| compound | symmetry | case | functional | result |
|---|---|---|---|---|
| LaIr2B2N | I4/mmm | rhodium-for-iridium substitution, 1 in 10 | HSE06 | DOS within ~0.4 eV of EF 0.113 states/eV per atom |
| titanium carbide (Ti2C) | P-3m1 | neutral interstitial titanium, 27-atom cell | LDA | DOS within ~0.4 eV of EF 0.922 states/eV per atom |
| Ti-Pd compound Ti3Pd5 | P4/mmm | manganese-for-titanium substitution (next to 9 Pd and 5 Ti), 1 in 12 | r2SCAN | DOS within ~0.4 eV of EF 0.640 states/eV per atom; spin polarization ratio near the Fermi energy -1.67 %; total magnetization of the cell 4.586 μB; max. atomic spin moment ms 4.218 μB |
| CsCl-type VRu | - | hafnium-for-vanadium substitution, 1 in 16 | PBEsol | DOS within ~0.4 eV of EF 1.538 states/eV per atom |
| barium platinum arsenide (Ba2Pt8As) | Cm | potassium-for-barium substitution, 1 in 6 | HSE06 | DOS within ~0.4 eV of EF 0.359 states/eV per atom |
| Ta-Cu compound Ta2Cu3 | I4/mmm | zinc-for-copper substitution (next to 8 Cu and 4 Ta), 1 in 15 | MS-B86bl | DOS within ~0.4 eV of EF 0.755 states/eV per atom |
| Ca-Pd-Pt-Au compound CaPdPtAu4 | I-4m2 | - | r2SCAN+SOC | DOS within ~0.4 eV of EF 0.403 states/eV per atom; mixing enthalpy with respect to I4/mmm CaPd2Au4 and I4/mmm CaPt2Au4 -0.712 meV per atom |
| Fe-Co-Ni-Pd compound Fe2Co4Ni3Pd | P1 | - | r2SCAN | DOS within ~0.4 eV of EF 0.874 states/eV per atom; spin polarization ratio near the Fermi energy -70.80 %; max. atomic spin moment ms 2.890 μB |